Task: estimate the DD-r2SCANH result for Y2H2SeS3 (space group Pm) (under uniaxial strain of +0.75% in the [010] direction).
Answer: calculated Eg (direct) 4.010 eV

Q: What does HSE06 give for Al5P2As3 (space group I-4m2) (biaxially strained by -2% in the (110) plane)?
A: The calculated Eg (direct) is 2.070 eV.

Q: What does DD-r2SCANH give for Ge3Se4O2 (space group P1) (biaxially strained by +2.4% in the (010) plane)?
A: The calculated Eg (direct) is 2.620 eV.

Q: What does HSE06 give for Mg7S2Se2Te3 (space group C2/m)?
A: The calculated Eg (direct) is 1.412 eV.

Q: What does HSE06 give for TiSi3C4 (space group P3m1)?
A: The calculated Eg (direct) is 2.187 eV.

Task: estimate the HSE06 result for KRb3I8 (space group Cm).
Answer: calculated Eg (direct) 1.742 eV

Task: estimate the HSE06 result for InGa2P3 (space group I-4m2) (-3% biaxial strain in the (001) plane).
Answer: calculated Eg (direct) 2.247 eV

Task: estimate the HSE06 result for CdIn2GeN4 (space group I-42m).
Answer: calculated Eg (direct) 1.234 eV and harmonic mean of the directional hole effective masses 0.301 m_0